Simulation summary

## WLaB₄ (Pbam, No. 55)
HSE06 hybrid DFT results
HSE06 BTE mean free path Λ50 at 50% thermal conductivity accumulation at 300 K: 215.8 nm
Γ_4ph/Γ_total of heat-carrying modes (300 K, BTE, HSE06): 2.3 %

## CuSnF6 (P-1)
HSE06 hybrid DFT results
HSE06 BTE mean free path Λ50 at 50% thermal conductivity accumulation at 300 K: 8.6 nm
Γ_4ph/Γ_total of heat-carrying modes (300 K, BTE, HSE06): 20.0 %

## ZnCu₅O₈ (I4̄m2, No. 119)
HSE06 hybrid DFT results
HSE06 BTE mean free path Λ50 at 50% thermal conductivity accumulation at 300 K: 61.3 nm
relative weight of four-phonon processes in the scattering of heat-conducting phonons at 300 K with the HSE06 hybrid functional: 6 %

## Al₂BaSi₂O₈ (P2₁/c, No. 14)
HSE06 hybrid DFT results
HSE06 BTE mean free path Λ50 at 50% thermal conductivity accumulation at 300 K: 35.8 nm
Γ_4ph/Γ_total of heat-carrying modes (300 K, BTE, HSE06): 8.1 %
largest principal value of the lattice thermal conductivity tensor at 300 K (HSE06, phonon BTE): 3.49 W/(m K)